1. N_O defect near the interface between amorphous HfO$_{2}$ and the amorphous In$_{3}$GaZn$_{2}$O$_{8}$ beneath it, 0.5 Å from interface 1 in a-In$_{3}$GaZn$_{2}$O$_{8}$, coordinated by 1 Ga, 1 Hf and 1 Zn: HISS (remark: one site in one model; includes a wider rearrangement of the stack; the same calculation in HSE06 missed its lab check) U_eff (q = 0) 0.91 eV
2. a free-standing (-111) film of 6 cation layers cut from monoclinic (P21/c) ZrO2, with 2 H2O taken up on each face, doped with 1 Ge for Zr per 44 Å² cell, dopants in the middle layers: r²SCAN+rVV10 (remark: not checked against measurements) Ge dissolution energy from rutile-phase GeO$_{2}$, with monoclinic ZrO$_{2}$ as by-product 1.132 eV per Ge
3. amorphous Ga-Zn-O with Ga:Zn = 1:2, Ga atom (bonded to 4 O; 2.51 Å from the defect) at interstitial H (charge -1; as a hydroxyl; nearest metals Ga at 2.3 Å, Ga at 2.5 Å, Ga at 2.5 Å, Zn at 3.0 Å and Zn at 3.5 Å): r2SCAN (remark: not checked against measurements; a learned potential made the glass; metals trap two of the electrons, and in HSE06 such forms are almost never as stable as charge +1; without the cell's charged background, about 0.2 eV higher per unit of positive charge; with the core hole its sign may differ) Ga 1s binding energy shift without final-state effects, relative to the Ga average in the defect-free film 0.05 eV, initial-state Ga 1s core-level binding energy shift relative to the same atom in the defect-free structure 0.08 eV
4. amorphous In-Zn oxide (In:Zn = 1:5), O atom (bonded to 1 In and 3 Zn at 1.95 to 2.13 Å), defect-free, quenched sample 5: HSE06 on r²SCAN geometries (remark: such values missed their lab check; a learned potential made the glass) electric quadrupole coupling constant C_Q of the O-17 nucleus -2.61 MHz
5. reaction CH* → C* + H* on Si-terminated tetragonal WSi2(112) precovered with 12.1 O per nm², surface cell area 1.24 nm²: harmonic transition-state theory on RPBE//rev-vdW-DF2 (remark: the surface itself rearranges; the layer rearranges into a higher form than its reference, and a lower one may exist; may include a further rebuilding of the surface) log10(k$_{f}$/s⁻¹) at 200 °C 5.2, log10(k$_{f}$/s⁻¹) at 300 °C 6.7, log10(k$_{f}$/s⁻¹) at 400 °C 7.7, base-10 logarithm of the per-site reverse rate constant in s⁻¹ at 300 °C and unit coverages 11.0
6. B$_{2}$Nb (#191), interstitial fluorine diffusion, (001) in-plane, fastest direction overall, F$_{2}$ gas at 1 bar, extrapolated from infinite dilution assuming no compound forms: r²SCAN+rVV10 + harmonic transition-state theory on rescaled r²SCAN geometries and vibrations (remark: not checked against measurements; the real crystal is probably full of vacancies, unlike this ideal one) base-10 logarithm of the permeability in atoms per meter per second at 100 °C -32.2, base-10 logarithm of the permeability in atoms per meter per second at 400 °C -10.0, base-10 logarithm of the permeability in atoms per meter per second at 800 °C 0.3
7. monoclinic Ga$_{2}$O$_{3}$, molybdenum on the gallium site, Ga site with 6 O ligands, mean bond length 2.00 Å, net spin moment 2 μB when the charge is +1 and 3 μB when it is 0: r²SCAN + one-dimensional multiphonon theory with HSE06 coupling (remark: the host also self-traps holes; from an extrapolated curve; other routes probably dominate; such values missed their lab check badly, and real capture can be far faster) direct nonradiative multiphonon hole capture cross section at room temperature, initial charge state 0 5.2e-22 cm²
8. elementary step Hf(NH)F* → HfNF* + H* at the Hf/N-terminated (100) surface of HfN: optB88-vdW//rev-vdW-DF2 (remark: this method puts whole depositions too far uphill) surface reaction energy ΔE, each adsorbate in its own cell 0.30 eV
9. CH3C(CH)O adsorbed on Ir(100): rev-vdW-DF2 smallest bond length between C of the adsorbate and Ir of the surface 2.04 Å, smallest bond length between O of the adsorbate and Ir of the surface 2.13 Å, intra-adsorbate C–H bond length 1.10 Å, longest intra-adsorbate C-C bond length 1.50 Å, intra-adsorbate C–O bond length 1.35 Å
10. MoN (#62), tin on the molybdenum site, Δμ$_{i}$ ≤ 0 and vacancy E$_{f}$ ≥ 0 as the only bounds on the rich limits, no limits from other compounds: PBEsol on r²SCAN geometries (remark: not checked against measurements; the perfect host can distort, which makes this less sure) dissolution energy of Sn from bulk Sn (Mo-rich) 4.25 eV, dissolution energy of Sn from bulk Sn (N-rich) 3.18 eV
11. bixbyite In$_{2}$O$_{3}$, hydrogen–oxygen complex (H$_\text{i}$–O$_\text{i}$), total magnetic moment 1 μB for q = 0 and 0 μB for q = -1: HISS (remark: one charge is never the lowest (negative U); such values missed their lab check) E$_{rel}$ (q = 0, from the q = -1 geometry) 1.40 eV, Huang–Rhys factor on the q = 0 potential energy surface, starting from the q = -1 structure 54, ħω_eff, charge state q = 0, along the 0/-1 configuration coordinate 23 meV, E$_{rel}$ (q = -1, from the q = 0 geometry) 1.53 eV, Huang–Rhys factor on the q = -1 potential energy surface, starting from the q = 0 structure 53, ħω_eff, charge state q = -1, along the 0/-1 configuration coordinate 26 meV
12. molybdite (MoO$_{3}$), phosphorus interstitial defect: HSE06 d$_{NN}$(P–O) at q = +5 1.52 Å, d$_{NN}$(P–O) at q = +3 1.56 Å, d$_{NN}$(P–O) at q = +2 1.55 Å, d$_{NN}$(P–O) at q = +1 1.55 Å, d$_{NN}$(P–O) at q = 0 1.54 Å